Relaxed structures from a DFT study of Si on Se's site in MgZnSe2 (P-4m2)

They can include metastable forms and reference structures, such as a clean host or a free molecule. Learned potentials proposed many of the starting structures, and made any amorphous part.

A periodic cell (Mg24Se47SiZn24, charge +4), relaxed in r2SCAN+rVV10:
96
Lattice="0 8.1612 11.6317 8.1612 -12.2419 0 8.1612 12.2419 0" pbc="T T T"
Mg 4.119 -4.1 0.03
Mg 8.154 -4.098 0.049
Mg 12.268 -4.05 0.019
Mg 8.206 -0.046 0.027
Mg 12.222 -0.03 0.027
Si 1.733 2.008 0.011
Mg 12.226 4.115 0.001
Mg 8.15 8.204 0.053
Se 3.725 2.025 1.316
Se 12.219 2.05 1.496
Se 8.213 2.054 1.482
Se 8.196 6.143 1.532
Se 12.236 6.113 1.54
Se 4.108 6.155 1.547
Se 8.178 -6.178 1.559
Se 4.115 -2.08 1.582
Se 8.191 -2.063 1.557
Se 12.251 -2.039 1.554
Se 8.176 10.268 1.585
Zn 6.088 -6.089 2.888
Zn 10.241 -6.072 2.888
Zn 6.18 -2.088 2.927
Zn 10.224 -2.035 2.93
Zn 10.205 2.083 2.936
Zn 10.213 6.126 2.936
Zn 6.177 6.171 2.881
Zn 10.238 10.141 2.923
Zn 6.097 10.188 2.928
Zn 6.605 2.039 3.215
Zn 13.772 2.054 3.271
Zn 2.432 2.036 3.394
Se 6.129 -4.104 4.305
Se 10.22 -4.083 4.29
Se 6.094 -0.012 4.3
Se 10.21 0.02 4.281
Se 2.041 4.149 4.343
Se 6.092 4.11 4.271
Se 10.2 4.092 4.327
Se 14.303 4.12 4.303
Se 10.211 8.15 4.314
Se 6.155 8.163 4.296
Se 6.15 12.24 4.321
Se 10.194 12.184 4.352
Mg 8.178 -4.097 5.78
Mg 8.18 -0.004 5.799
Mg 12.225 -0.006 5.817
Mg 8.138 4.121 5.819
Mg 12.246 4.128 5.839
Mg 4.106 8.152 5.776
Mg 8.18 8.169 5.837
Mg 12.248 8.152 5.824
Mg 4.091 0 5.896
Mg 4.112 4.115 5.875
Mg 8.153 12.28 5.905
Mg 8.14 16.324 5.873
Se 8.12 -2.049 7.304
Se 8.131 2.04 7.336
Se 12.275 2.044 7.348
Se 4.173 10.189 7.312
Se 8.188 10.207 7.347
Se 12.232 10.185 7.343
Se 8.141 -6.093 7.37
Se 4.082 2.069 7.356
Se 8.186 6.127 7.356
Se 12.238 6.134 7.374
Se 4.119 6.164 7.385
Se 8.177 14.317 7.388
Zn 10.228 -2.088 8.41
Zn 10.199 2.511 8.428
Zn 2.043 5.741 8.508
Zn 6.084 -2.042 8.692
Zn 6.097 2.091 8.746
Zn 6.194 10.204 8.743
Zn 10.208 10.203 8.741
Zn 6.19 6.111 8.754
Zn 14.247 6.116 8.757
Zn 10.205 6.185 8.751
Zn 6.15 14.339 8.76
Zn 10.22 14.265 8.752
Se 6.075 -0.008 10.065
Se 6.144 4.088 10.136
Se 14.297 4.107 10.142
Se 6.197 8.168 10.104
Se 10.214 8.187 10.129
Se 14.238 8.197 10.1
Se 2.091 8.281 10.147
Se 10.219 12.238 10.101
Se 6.177 12.258 10.08
Se 10.254 -0.212 10.171
Se 10.201 4.132 10.159
Se 10.21 16.291 10.176
Mg 8.082 0.19 11.478
Mg 16.239 8.02 11.539
Mg 4.226 7.979 11.609
Mg 8.198 12.296 11.621
Mg 4.228 12.387 11.613

A periodic cell (Mg12Se23SiZn12, charge +4), relaxed in r2SCAN+rVV10:
48
Lattice="-4.0806 -8.1612 -5.8158 4.0806 -8.1612 5.8158 -8.1612 4.0806 5.8158" pbc="T T T"
Si -2.078 -6.007 -2.844
Zn -6.705 -6.303 -2.638
Se -2.134 -12.211 -1.645
Se -2.071 -8.004 -1.635
Se -5.951 -4.207 -1.634
Se -6.135 -8.273 -1.527
Se -1.866 -4.13 -1.401
Mg -4.118 -8.133 -0.011
Mg -0.009 -8.134 -0.008
Mg -8.147 -4.102 0.099
Mg -4.011 -4.155 0.158
Se -4.051 -10.217 1.427
Se -8.114 -6.147 1.536
Se -0.071 -1.979 1.548
Se 0.006 -10.459 1.594
Se -0.026 -6.259 1.635
Se -4.047 -6.197 1.566
Se -4.203 -2.1 1.574
Se -8.293 -2.018 1.695
Zn 0.086 -12.759 2.642
Zn -6.088 -10.245 2.789
Zn -10.215 -6.11 2.755
Zn -2.172 -10.181 2.9
Zn -6.064 -6.175 2.904
Zn -2.153 -2.15 2.902
Zn -2.07 -6.213 3.004
Zn -6.119 -2.091 3.111
Se -5.928 -12.251 4.221
Se -6.004 -8.259 4.223
Se -2.048 -8.275 4.345
Se 2.02 -8.19 4.3
Se -6.156 -4.188 4.336
Se -2.076 -4.143 4.277
Se -6.111 -0.007 4.355
Mg -8.144 -7.793 5.283
Mg -8.054 3.663 5.434
Mg -0.004 -8.281 5.836
Mg -4.082 -4.114 5.819
Mg -0.037 -4.084 5.756
Mg -4.081 -8.154 5.851
Mg -4.065 -0.069 5.868
Mg -7.975 -0.085 6.073
Se -0.058 -6.163 7.23
Se -4.045 -6.143 7.365
Se -4.077 -2.102 7.356
Zn -2.015 -6.188 8.719
Zn -6.013 -6.078 8.713
Zn -6.087 -2.088 8.699

A periodic cell (Mg24Se47SiZn24, charge +4), relaxed in r2SCAN+rVV10:
96
Lattice="0 8.1612 11.6317 8.1612 -12.2419 0 8.1612 12.2419 0" pbc="T T T"
Mg 4.083 0.017 0.02
Mg 8.184 -0.033 0.012
Mg 8.171 4.083 0.014
Mg 12.209 4.133 0.007
Mg 8.175 8.165 0.03
Se 4.123 -1.998 1.54
Se 12.232 -2.04 1.52
Se 8.082 2.027 1.519
Se 12.104 2.046 1.47
Se 4.183 6.13 1.52
Se 8.209 6.125 1.529
Se 12.226 6.163 1.516
Se 8.146 10.265 1.542
Se 8.234 -6.314 1.592
Se 8.191 -2.078 1.562
Se 3.947 2.105 1.659
Zn 8.292 -8.625 2.596
Zn 10.229 10.181 2.809
Zn 6.025 -6.011 2.874
Zn 10.409 -6.019 2.914
Zn 6.15 -2.044 2.925
Zn 10.228 -2.024 2.933
Zn 10.073 2.052 2.931
Zn 6.218 6.137 2.927
Zn 10.2 6.189 2.938
Zn 6.077 10.136 2.882
Zn 6.184 2.05 3.04
Si 2.026 2.204 2.96
Zn 13.653 1.897 3.212
Se 14.503 4.007 4.141
Se 2.008 0.224 4.183
Se 6.146 -4.086 4.3
Se 10.231 -4.084 4.312
Se 6.116 -0.013 4.305
Se 10.213 0.018 4.295
Se 6.207 4.108 4.316
Se 10.277 4.108 4.272
Se 6.159 8.158 4.292
Se 10.2 8.249 4.289
Se 6.139 12.175 4.307
Se 2.238 4.077 4.421
Mg 8.184 -4.092 5.82
Mg 8.175 0.019 5.813
Mg 12.228 -0.049 5.846
Mg 4.098 0.072 5.82
Mg 8.257 4.101 5.845
Mg 12.252 4.092 5.842
Mg 4.133 8.153 5.817
Mg 8.173 8.185 5.843
Mg 12.241 8.182 5.804
Mg 8.144 12.314 5.871
Mg 0.084 4.072 5.984
Mg 4.342 4.106 6.005
Se 8.166 -2.036 7.305
Se 12.342 2.041 7.289
Se 12.265 6.129 7.31
Se 4.122 10.172 7.342
Se 8.174 10.244 7.324
Se 12.194 10.244 7.281
Se 8.198 -6.091 7.373
Se 4.072 2.042 7.395
Se 8.187 2.044 7.354
Se 8.179 6.138 7.358
Se 4.137 6.169 7.405
Se 8.181 14.283 7.425
Zn 10.213 -2.068 8.624
Zn 6.098 -2.032 8.592
Zn 10.293 2.075 8.618
Zn 6.125 2.053 8.707
Zn 2.101 6.118 8.742
Zn 10.213 6.121 8.715
Zn 14.271 6.105 8.702
Zn 6.155 10.214 8.729
Zn 10.195 10.209 8.721
Zn 6.184 6.157 8.785
Zn 6.134 14.282 8.797
Zn 10.216 14.296 8.812
Se 10.339 -0.012 9.986
Se 14.2 8.207 10.033
Se 6.042 -0.038 10.059
Se 10.247 4.046 10.085
Se 2.055 4.115 10.143
Se 6.168 4.059 10.134
Se 14.313 4.11 10.117
Se 2.088 8.209 10.096
Se 10.191 8.156 10.079
Se 6.129 12.229 10.135
Se 10.199 12.232 10.117
Se 6.129 8.2 10.155
Mg 8.207 0.523 11.044
Mg 8.123 20.046 11.287
Mg 4.108 4.131 11.625
Mg 12.272 4.096 11.621
Mg 8.225 4.153 11.589
Mg 12.205 8.13 11.607
Mg 4.096 12.287 11.626

A periodic cell (Mg12Se23SiZn12, charge +4), relaxed in r2SCAN+rVV10 with forces of up to 0.12 eV/Å left:
48
Lattice="-4.0806 -8.1612 -5.8158 4.0806 -8.1612 5.8158 -8.1612 4.0806 5.8158" pbc="T T T"
Zn -6.447 -6.133 -2.476
Se -2.067 -12.464 -1.476
Se -6.095 -8.21 -1.471
Se -6.053 -4.048 -1.491
Se -2.051 -8.118 -1.429
Se -1.988 -4.007 -1.412
Si -1.726 -14.321 -0.019
Mg -8.153 -8.171 0.046
Mg 0.04 -8.204 0.062
Mg -4.103 -8.128 0.098
Mg -8.062 -4.11 0.077
Mg -4.057 -4.14 0.092
Se -4.074 -10.2 1.545
Se -0.054 -6.113 1.49
Se -8.128 -2.029 1.532
Se -0.043 -10.267 1.582
Se -8.097 -6.153 1.583
Se -4.078 -6.133 1.596
Se -4.06 -2.085 1.566
Se 0.013 -1.928 1.574
Zn -10.134 -5.661 2.656
Zn -6.101 -10.187 2.894
Zn -2.107 -10.186 2.939
Zn -2.042 -6.127 2.922
Zn -6.086 -2.084 2.91
Zn -2.06 -2.046 2.928
Zn -6.062 -6.111 2.993
Zn -9.645 -1.98 3.336
Se -5.996 -12.222 4.296
Se -6.05 -8.199 4.303
Se -2.044 -8.16 4.275
Se 2.042 -8.092 4.3
Se -6.145 -4.075 4.318
Se -2.039 -4.084 4.253
Se -6.071 -0.018 4.288
Mg -8.037 -12.263 5.748
Mg -8.076 -7.986 5.671
Mg -4.072 -4.029 5.749
Mg -0.084 -8.364 5.774
Mg -4.029 -8.155 5.83
Mg -0.109 -3.965 5.802
Mg -8.053 0.067 5.899
Se 0.389 -6.167 7.111
Se -4.076 -6.07 7.308
Se -4.027 -2.059 7.338
Zn -6.134 -2.117 8.439
Zn -6.109 -6.391 8.529
Zn -2.447 -6.122 9.035

A periodic cell (Mg12Se23SiZn12, charge +1, atomic moments summing to 0.4 μB), relaxed in r2SCAN+rVV10:
48
Lattice="-4.0806 -8.1612 -5.8158 4.0806 -8.1612 5.8158 -8.1612 4.0806 5.8158" pbc="T T T"
Si -4.066 -6.441 -3.889
Zn -6.25 -6.151 -2.995
Se -2.131 -12.257 -1.608
Se -6.138 -4.116 -1.575
Se -6.147 -8.159 -1.519
Se -1.984 -8.185 -1.463
Se -2.012 -4.093 -1.529
Mg -4.083 -8.143 -0.02
Mg -8.146 -4.085 0.004
Mg -4.087 -4.086 -0.042
Mg 0 -3.931 0.027
Mg 0.042 -8.159 0.06
Se -0.022 -10.305 1.526
Se -4.084 -10.197 1.471
Se -8.155 -6.115 1.531
Se -4.088 -6.111 1.496
Se -0.027 -6.041 1.479
Se -4.083 -2.055 1.501
Se -8.07 -2.045 1.511
Se -0.008 -1.756 1.56
Zn -6.112 -10.216 2.831
Zn -2.091 -10.223 2.897
Zn -10.179 -6.072 2.905
Zn -6.101 -6.103 2.889
Zn -2.055 -6.116 2.875
Zn -10.073 -2.083 2.882
Zn -6.081 -2.042 2.938
Zn -2.087 -2.018 2.908
Se -6.063 -12.237 4.229
Se -6.064 -8.192 4.244
Se -2.049 -8.168 4.236
Se 1.942 -8.173 4.185
Se -2.041 -4.07 4.243
Se -6.126 -4.092 4.302
Se -6.141 0.015 4.305
Mg -8.187 -7.917 5.5
Mg -4.048 -8.173 5.811
Mg -0.037 -8.187 5.794
Mg -4.067 -4.08 5.781
Mg -0.041 -4.082 5.801
Mg -4.109 0.018 5.825
Se -4.1 -6.119 7.303
Se -0.097 -6.134 7.285
Se -4.083 -2.046 7.309
Zn -6.141 -2.054 8.631
Zn -6.108 -6.183 8.686
Zn -2.088 -6.147 8.703
Mg -4.112 -4.063 11.336

A periodic cell (Mg12Se23SiZn12, charge +4), relaxed in HSE06:
48
Lattice="-4.0806 -8.1612 -5.8158 4.0806 -8.1612 5.8158 -8.1612 4.0806 5.8158" pbc="T T T"
Zn -2.077 -10.201 -2.851
Zn -6.641 -6.136 -2.538
Se -2.125 -12.266 -1.532
Se -6.155 -8.201 -1.501
Se -6.079 -4.079 -1.492
Se -2.086 -8.209 -1.418
Se -2.055 -4.023 -1.407
Mg -0.136 -12.102 -0.091
Mg -4.156 -8.135 0.049
Mg -8.066 -4.202 0.037
Mg -8.16 -8.18 0.056
Mg -4.087 -4.167 0.096
Mg -0.095 -8.205 0.173
Mg -0.044 -4.02 0.155
Se -8.569 -2.016 1.33
Se -4.062 -10.198 1.505
Se -4.118 -2.059 1.518
Se -0.023 -10.299 1.608
Se -8.202 -6.162 1.592
Se -4.084 -6.172 1.623
Se -0.045 -6.109 1.554
Se -0.014 -1.934 1.597
Zn -6.147 -10.232 2.648
Zn -6.138 -5.769 2.732
Zn -2.089 -10.19 2.939
Zn 1.975 -6.129 2.908
Zn -2.083 -2.069 2.899
Zn 2 -10.198 2.968
Zn -2.017 -6.105 2.987
Zn -5.713 -2.029 3.273
Zn -9.841 -2.038 3.42
Se -2.026 -8.173 4.308
Se 1.979 -8.142 4.302
Se -2.105 -4.06 4.305
Se -6.088 -12.092 4.386
Se -6.13 -8.354 4.379
Se -6.237 -4.064 4.408
Se -6.181 0.029 4.397
Mg 3.972 -8.26 5.748
Si -6.464 -10.211 5.845
Mg -0.02 -8.178 5.835
Mg -4.006 -7.998 5.786
Mg -4.102 -4.077 5.826
Mg -0.075 -4.026 5.782
Se -0.049 -6.083 7.305
Se -4.166 -2.058 7.334
Se -4.148 -6.077 7.385
Zn -2.086 -6.443 8.514

A periodic cell (Mg12Se23SiZn12, charge +3, net moment 1 μB), relaxed in HSE06:
48
Lattice="-4.0806 -8.1612 -5.8158 4.0806 -8.1612 5.8158 -8.1612 4.0806 5.8158" pbc="T T T"
Zn -6.725 -6.284 -2.669
Se -2.061 -8.074 -1.709
Se -5.896 -4.222 -1.69
Se -2.086 -12.224 -1.569
Se -6.167 -8.268 -1.532
Se -2.043 -3.761 -1.256
Mg -4.109 -8.131 -0.076
Mg -0.006 -8.183 0
Mg -11.965 -4.199 0.003
Mg -8.044 -4.157 -0.024
Mg 0.046 -4.171 0.153
Mg -4.075 -4.067 0.232
Se -4.048 -10.193 1.418
Se -8.144 -6.163 1.498
Se -4.049 -6.201 1.532
Se 0.091 -10.39 1.641
Se 0.005 -6.251 1.599
Se -8.308 -2.135 1.589
Se -4.264 -2.021 1.626
Se -0.075 -2.046 1.56
Si -10.505 -2.593 2.237
Zn -6.083 -10.274 2.805
Zn -10.23 -6.163 2.808
Zn 0.521 -12.751 2.903
Zn -2.105 -10.2 2.852
Zn -6.094 -6.206 2.86
Zn -2.162 -2.157 2.89
Zn -2.049 -6.237 2.97
Zn -6.204 -2.1 3.123
Se -5.945 -12.284 4.227
Se -6.025 -8.266 4.232
Se -2.037 -8.288 4.346
Se -6.173 -4.216 4.318
Se -2.081 -4.164 4.274
Se -6.184 -0.016 4.353
Se 2.201 -7.98 4.494
Mg -8.114 -7.783 5.408
Mg 0.04 -8.263 5.811
Mg -4.099 -4.138 5.803
Mg -0.044 -4.077 5.763
Mg -4.12 -0.077 5.843
Mg -4.091 -8.196 5.856
Se -0.132 -6.159 7.228
Se -4.064 -2.112 7.321
Se -4.12 -6.155 7.353
Zn -2.109 -6.191 8.713
Zn -6.06 -2.049 8.71
Zn -5.943 -5.877 8.912

A periodic cell (Mg12Se23SiZn12, charge +2), relaxed in HSE06 with forces of up to 0.12 eV/Å left:
48
Lattice="-4.0806 -8.1612 -5.8158 4.0806 -8.1612 5.8158 -8.1612 4.0806 5.8158" pbc="T T T"
Zn -2.058 -10.282 -2.927
Zn -6.698 -6.212 -2.664
Zn -2.697 -4.928 -2.679
Se -2.036 -8.097 -1.738
Se -5.996 -4.162 -1.643
Se -2.042 -12.243 -1.473
Se -6.175 -8.232 -1.538
Se -2.132 -3.42 -1.049
Mg -4.08 -8.136 -0.111
Mg -8.096 -4.218 -0.128
Mg -0.024 -8.125 -0.02
Mg -11.903 -4.182 0.085
Mg -4.235 -4.052 0.231
Mg 0.013 -4.102 0.154
Se -4.074 -10.171 1.429
Se -8.185 -6.189 1.485
Se -4.067 -6.2 1.517
Se -8.227 -2.231 1.471
Se 0.037 -10.175 1.593
Se 0.004 -6.18 1.589
Se -0.06 -2.061 1.627
Se -4.258 -1.998 1.647
Si -10.492 -2.823 1.99
Zn -6.129 -10.293 2.795
Zn -6.134 -6.229 2.844
Zn -2.103 -10.2 2.86
Zn -2.159 -2.143 2.909
Zn 2.098 -9.841 3
Zn -2.053 -6.2 2.952
Zn -6.237 -2.118 3.075
Se -6.018 -12.342 4.143
Se -6.081 -8.286 4.242
Se -2.034 -8.247 4.33
Se -6.178 -4.222 4.293
Se -2.09 -4.153 4.304
Se -6.23 -0.039 4.332
Se 2.238 -7.945 4.511
Mg -8.091 -7.795 5.581
Mg -4.098 -8.26 5.816
Mg 0.057 -8.267 5.787
Mg -4.128 -4.179 5.803
Mg -0.049 -4.075 5.796
Mg -4.15 -0.087 5.813
Se -0.128 -6.179 7.228
Se -4.188 -6.218 7.331
Se -4.107 -2.124 7.296
Zn -2.147 -6.237 8.66
Zn -6.076 -2.015 8.741

A periodic cell (Mg12Se23SiZn12, charge +1, net moment 1 μB), relaxed in HSE06:
48
Lattice="-4.0806 -8.1612 -5.8158 4.0806 -8.1612 5.8158 -8.1612 4.0806 5.8158" pbc="T T T"
Se -4.059 -9.349 -4.089
Si -4.035 -6.865 -3.933
Zn -6.193 -6.186 -3.005
Zn -1.938 -10.042 -2.749
Se -2.078 -12.225 -1.565
Se -6.117 -4.139 -1.579
Se -2.082 -4.125 -1.57
Se -6.199 -8.087 -1.388
Se -1.923 -8.125 -1.285
Mg -0.062 -12.412 -0.05
Mg -4.086 -8.117 0.039
Mg -8.107 -4.079 0.014
Mg -4.11 -4.091 -0.013
Mg -8.223 -8.118 0.112
Se -0.028 -10.403 1.495
Se -4.069 -10.191 1.488
Se -0.029 -6.051 1.514
Se -8.066 -2.043 1.53
Se -4.062 -2.029 1.499
Se -8.175 -6.071 1.591
Se -4.136 -6.09 1.556
Zn -6.082 -10.166 2.854
Zn -2.063 -10.237 2.906
Zn -2.088 -6.086 2.896
Zn -10.1 -2.184 2.884
Zn -6.065 -2.043 2.936
Zn -6.14 -6.116 2.986
Zn -2.122 -1.869 2.968
Se 1.866 -8.191 4.101
Se -5.996 -12.235 4.197
Se -2.069 -8.16 4.234
Se -2 -3.996 4.208
Se -6.146 -8.209 4.34
Se -6.088 -4.065 4.347
Se -6.096 0.048 4.3
Mg -8.189 -0.129 5.636
Mg -4.065 -8.187 5.811
Mg -0.056 -8.177 5.776
Mg -4.007 -4.06 5.781
Mg -0.022 -4.054 5.788
Mg -8.033 -4.145 5.97
Se -0.046 -6.125 7.249
Se -4.076 -6.118 7.29
Se -4.074 -2.051 7.342
Zn -6.132 -6.223 8.625
Zn -2.038 -6.126 8.651
Zn -6.137 -1.992 8.652
Mg -4.132 -4.116 11.074

A periodic cell (Mg12Se23SiZn12, net moment 2 μB), relaxed in HSE06:
48
Lattice="-4.0806 -8.1612 -5.8158 4.0806 -8.1612 5.8158 -8.1612 4.0806 5.8158" pbc="T T T"
Zn -6.242 -6.131 -3.049
Zn -2.034 -10.191 -2.892
Se -6.154 -8.153 -1.555
Se -6.165 -4.112 -1.557
Se -2.079 -12.257 -1.528
Se -2.021 -8.162 -1.517
Se -2.032 -4.102 -1.514
Mg -4.098 -8.161 -0.049
Mg 0 -8.182 0.011
Mg -8.17 -4.094 0.001
Mg -4.11 -4.106 -0.046
Mg -0.01 -4.086 0.015
Mg -0.043 -0.061 -0.041
Se -4.118 -10.199 1.491
Se -0.035 -10.226 1.542
Se -8.17 -6.133 1.525
Se -4.105 -6.135 1.496
Se -0.019 -6.134 1.52
Se -8.069 -2.052 1.503
Se -4.074 -2.067 1.493
Se 0.001 -2.037 1.541
Si -0.004 -14.287 1.714
Zn -10.129 -2.05 2.815
Zn -6.142 -10.21 2.893
Zn -2.098 -10.222 2.906
Zn 2.003 -10.231 2.932
Zn -6.125 -6.129 2.902
Zn -2.071 -6.131 2.887
Zn 2.019 -6.132 2.897
Zn -6.074 -2.054 2.922
Zn -2.059 -2.041 2.905
Se -6.146 -12.236 4.305
Se -6.136 -8.179 4.294
Se -2.083 -8.171 4.27
Se 1.991 -8.164 4.293
Se -6.124 -4.099 4.301
Se -2.072 -4.09 4.272
Se -6.134 -0.013 4.309
Mg -4.096 -8.17 5.823
Mg -0.057 -8.18 5.806
Mg -8.194 -8.115 5.768
Mg -4.09 -4.094 5.819
Mg -0.045 -4.086 5.803
Mg -4.084 -0.004 5.813
Se -4.14 -6.128 7.343
Se -0.152 -6.13 7.301
Se -4.103 -2.048 7.333
Zn -2.127 -6.133 8.75

A periodic cell (Mg12Se23SiZn12, charge -1, net moment 1 μB), relaxed in HSE06:
48
Lattice="-4.0806 -8.1612 -5.8158 4.0806 -8.1612 5.8158 -8.1612 4.0806 5.8158" pbc="T T T"
Zn -2.054 -10.142 -2.909
Zn -6.047 -6.108 -2.93
Zn -2.114 -6.111 -2.925
Se -2.083 -12.229 -1.587
Se -6.153 -8.174 -1.472
Se -1.978 -8.167 -1.465
Se -6.181 -4.058 -1.462
Se -1.997 -4.058 -1.464
Mg -8.168 -8.162 0.032
Mg -4.067 -8.165 -0.035
Mg -4.085 -4.062 -0.035
Mg -8.204 -4.029 0.049
Mg 0.015 -4.009 0.049
Se -0.011 -10.341 1.478
Se -4.058 -10.208 1.492
Se -8.161 -6.105 1.528
Se -4.063 -6.113 1.487
Se -0.011 -6.127 1.48
Se -4.05 -2.043 1.528
Se 0.008 -1.904 1.486
Si 0.001 -14.276 1.644
Se -8.127 -2.019 1.585
Zn 2.006 -10.254 2.895
Zn -6.091 -10.212 2.885
Zn -2.029 -10.236 2.912
Zn -6.094 -6.106 2.882
Zn -2.035 -6.127 2.898
Zn 2.007 -6.131 2.891
Zn -6.084 -2.034 2.92
Zn -2.006 -2.009 2.915
Se -6.083 -8.157 4.248
Se 1.981 -8.185 4.238
Se -6.109 -12.253 4.262
Se -2.036 -8.17 4.285
Se -6.094 -4.088 4.309
Se -2.012 -4.08 4.282
Se -6.12 0.006 4.325
Mg -8.192 -12.071 5.703
Mg -8.173 -8.331 5.692
Mg -4.077 -8.196 5.823
Mg -0.002 -8.153 5.832
Mg -4.047 -4.087 5.81
Mg 0.02 -4.118 5.83
Mg -8.124 -4.157 5.857
Se -4.105 -6.133 7.32
Se -4.086 -2.057 7.347
Se -0.026 -6.135 7.361
Zn -2.062 -6.141 8.706

A periodic cell (Mg12Se23SiZn12, charge -2), relaxed in HSE06:
48
Lattice="-4.0806 -8.1612 -5.8158 4.0806 -8.1612 5.8158 -8.1612 4.0806 5.8158" pbc="T T T"
Mg -4.101 -8.129 -5.782
Zn -5.944 -6.107 -3.048
Zn -2.214 -6.117 -3.03
Zn -2.059 -10.158 -2.897
Se -2.049 -12.207 -1.555
Se -6.146 -8.177 -1.478
Se -1.991 -8.163 -1.485
Se -6.181 -4.057 -1.476
Se -2.005 -4.07 -1.489
Mg -4.085 -4.059 -0.06
Mg -4.036 -12.274 0.026
Mg 0 -12.27 0.024
Mg -8.157 -8.162 0.025
Mg -4.065 -8.177 -0.039
Mg 0.006 -4.091 0.01
Mg -8.214 -4.025 0.022
Si 0.01 -14.277 1.436
Se -4.085 -10.203 1.523
Se -0.024 -10.157 1.514
Se -8.164 -6.098 1.517
Se -4.051 -6.108 1.478
Se 0.017 -6.125 1.534
Se 0.008 -2.084 1.52
Se -4.032 -2.047 1.521
Se -8.117 -2.027 1.572
Zn -6.122 -10.216 2.933
Zn -2.038 -10.223 2.931
Zn 1.986 -10.242 2.912
Zn -6.09 -6.109 2.862
Zn -2.035 -6.128 2.909
Zn -6.074 -2.032 2.886
Zn -1.998 -2.019 2.936
Zn 2.044 -6.127 2.963
Se -6.108 -8.124 4.241
Se -6.137 -12.284 4.261
Se -2.053 -8.155 4.311
Se 2.016 -8.201 4.264
Se -6.084 -4.079 4.288
Se -2.019 -4.093 4.311
Se -6.11 -0.009 4.307
Mg -4.117 -8.199 5.826
Mg 0.018 -8.146 5.825
Mg -8.134 -4.073 5.818
Mg -4.061 -4.094 5.828
Se -4.121 -6.139 7.327
Se -0.036 -6.137 7.354
Se -4.092 -2.053 7.351
Zn -2.059 -6.138 8.693

A periodic cell (Mg12Se23SiZn12), relaxed in HSE06:
48
Lattice="-4.0806 -8.1612 -5.8158 4.0806 -8.1612 5.8158 -8.1612 4.0806 5.8158" pbc="T T T"
Si -4.104 -6.036 -3.992
Zn -2.077 -10.12 -2.917
Zn -6.181 -6.083 -2.864
Zn -2.046 -6.095 -2.813
Se -2.146 -12.262 -1.666
Se -6.176 -8.16 -1.471
Se -1.993 -8.186 -1.435
Se -6.221 -4.06 -1.422
Se -2.012 -4.041 -1.398
Mg -4.097 -8.16 -0.019
Mg -4.124 -4.062 0.015
Mg 0.023 -8.381 0.08
Mg -8.25 -4.04 0.08
Mg 0.01 -3.945 0.105
Se -0.049 -6.169 1.422
Se -0.02 -10.628 1.493
Se -4.05 -10.234 1.454
Se -8.192 -6.115 1.543
Se -4.095 -6.123 1.504
Se -0.028 -1.717 1.49
Se -8.162 -2.014 1.595
Se -4.117 -2.033 1.558
Zn -6.079 -10.227 2.817
Zn -2.062 -10.287 2.909
Zn -6.123 -6.107 2.884
Zn -2.045 -6.143 2.87
Zn -2.061 -1.982 2.909
Zn -6.142 -2.045 2.975
Se -6.117 -12.231 4.242
Se -6.057 -8.195 4.204
Se -2.04 -8.201 4.239
Se 1.927 -8.192 4.185
Se -2.03 -4.08 4.23
Se -6.134 -4.119 4.333
Se -6.158 0.018 4.345
Mg -8.194 -8.449 5.481
Mg -8.229 -11.982 5.572
Mg -4.066 -8.208 5.806
Mg -0.04 -8.177 5.824
Mg -4.052 -4.099 5.781
Mg -0.018 -4.133 5.791
Mg -4.116 0.003 5.849
Se -4.108 -6.144 7.303
Se -0.061 -6.139 7.343
Se -4.091 -2.071 7.32
Zn -6.197 -2.08 8.613
Zn -6.132 -6.226 8.704
Zn -2.092 -6.15 8.714

A periodic cell (Mg12Se23SiZn12, charge +4), relaxed in DD-RSH-CAM:
48
Lattice="-4.0806 -8.1612 -5.8158 4.0806 -8.1612 5.8158 -8.1612 4.0806 5.8158" pbc="T T T"
Zn -2.076 -10.203 -2.849
Zn -6.623 -6.137 -2.549
Se -2.124 -12.27 -1.516
Se -6.156 -8.205 -1.484
Se -6.078 -4.078 -1.474
Se -2.086 -8.214 -1.402
Se -2.054 -4.018 -1.392
Mg -0.137 -12.1 -0.09
Mg -4.154 -8.136 0.048
Mg -8.064 -4.199 0.039
Mg -8.163 -8.18 0.057
Mg -4.084 -4.163 0.096
Mg -0.095 -8.207 0.172
Mg -0.043 -4.018 0.153
Se -8.568 -2.015 1.315
Se -4.056 -10.198 1.487
Se -0.048 -6.109 1.534
Se -4.128 -2.059 1.505
Se -0.023 -10.299 1.593
Se -8.203 -6.161 1.575
Se -4.083 -6.172 1.606
Se -0.012 -1.935 1.582
Zn -6.144 -10.232 2.639
Zn -6.138 -5.786 2.742
Zn -2.088 -10.191 2.941
Zn 1.972 -6.129 2.906
Zn -2.085 -2.069 2.897
Zn 1.999 -10.196 2.97
Zn -2.018 -6.105 2.985
Zn -5.73 -2.029 3.27
Zn -9.84 -2.038 3.42
Se -2.025 -8.172 4.324
Se 1.98 -8.139 4.318
Se -2.107 -4.059 4.321
Se -6.088 -12.084 4.4
Se -6.132 -8.362 4.392
Se -6.239 -4.073 4.423
Se -6.181 0.04 4.41
Mg 3.972 -8.261 5.749
Si -6.465 -10.212 5.849
Mg -0.019 -8.179 5.837
Mg -4.006 -7.999 5.786
Mg -4.105 -4.081 5.825
Mg -0.074 -4.029 5.782
Se -0.041 -6.084 7.289
Se -4.169 -2.059 7.316
Se -4.152 -6.079 7.369
Zn -2.084 -6.425 8.518
